Simulation summary

Q: What does r2SCAN and HSE06 give for La₂MnTiS₆ in P2₁/c?
A: The ν of the strongest IR band is 120 cm⁻¹, the band strength A of the most intense IR absorption is 1252 km/mol, the sum of infrared (IR) band intensities is 10049 km/mol and the highest infrared-active longitudinal optical mode frequency is 392 cm⁻¹.

Task: estimate the DFT-r2SCAN result for Na2BaPbO4 in I-42m.
Answer: ν of the strongest IR band 518 cm⁻¹, band strength A of the most intense IR absorption 1009 km/mol, sum of infrared (IR) band intensities 3703 km/mol and highest infrared-active longitudinal optical mode frequency 588 cm⁻¹

Q: What does r2SCAN+rVV10 and r2SCAN give for Bi₄Te₃Se₃ in Cm?
A: The ν of the strongest IR band is 73 cm⁻¹, the band strength A of the most intense IR absorption is 1575 km/mol, the sum of infrared (IR) band intensities is 4751 km/mol and the highest infrared-active longitudinal optical mode frequency is 165 cm⁻¹.

Q: What does r2SCAN and HSE06 give for Cu₂WO₅ in C2/m?
A: The ν of the strongest IR band is 885 cm⁻¹, the band strength A of the most intense IR absorption is 1217 km/mol, the sum of infrared (IR) band intensities is 4762 km/mol and the highest infrared-active longitudinal optical mode frequency is 1013 cm⁻¹.

Task: estimate the PBEsol+U result for Ag₃IrF₇ in Cm.
Answer: ν of the strongest IR band 538 cm⁻¹, band strength A of the most intense IR absorption 455 km/mol, sum of infrared (IR) band intensities 2015 km/mol and highest infrared-active longitudinal optical mode frequency 581 cm⁻¹

Q: What does r2SCAN+U+rVV10 and HSE06 give for VMoO₅ in Cm?
A: The ν of the strongest IR band is 515 cm⁻¹, the band strength A of the most intense IR absorption is 2505 km/mol, the sum of infrared (IR) band intensities is 8363 km/mol and the highest infrared-active longitudinal optical mode frequency is 1069 cm⁻¹.

Task: estimate the DFT-r2SCAN result for perovskite NdScO₃.
Answer: ν of the strongest IR band 334 cm⁻¹, band strength A of the most intense IR absorption 756 km/mol, sum of infrared (IR) band intensities 5347 km/mol and highest infrared-active longitudinal optical mode frequency 663 cm⁻¹

Q: What does r2SCAN+U+rVV10 and HSE06 give for CrF₄ in C2/c?
A: The ν of the strongest IR band is 501 cm⁻¹, the band strength A of the most intense IR absorption is 370 km/mol, the sum of infrared (IR) band intensities is 2031 km/mol and the highest infrared-active longitudinal optical mode frequency is 831 cm⁻¹.